With r2SCAN, we obtain for the Cl-F pair (Cl on Mo's site and F off-centre on a vacant Mo site) in cubic molybdenum in Im-3m (108-site supercell, 3.09 Å apart, on lattice sites 4.46 Å apart, sharing 3 host neighbours, F beside 5 Mo) a V_rel(pair) − ΣV_rel(isolated defects) of 1.6 Å^3, a maximum host-atom displacement of 0.16 angstrom, a partial charge on chlorine from Bader analysis of -0.79 e, a shortest Cl-Mo interatomic distance of 2.47 angstrom, a displacement of Cl from the ideal lattice site of 0.62 angstrom and a partial charge on fluorine from Bader analysis of -0.80 e.
Calculations on the H-S pair (interstitial H and S on Ru's site) in Ru in P63/mmc (96-site supercell, 2.42 Å apart, sharing no host neighbours, H beside 5 Ru) with r2SCAN yield a V_rel(pair) − ΣV_rel(isolated defects) of 0.5 Å^3, a maximum host-atom displacement of 0.14 angstrom, a partial charge on hydrogen from Bader analysis of -0.21 e, a shortest H-Ru interatomic distance of 1.90 angstrom, a partial charge on sulfur from Bader analysis of -0.50 e and a shortest S-Ru interatomic distance of 2.22 angstrom.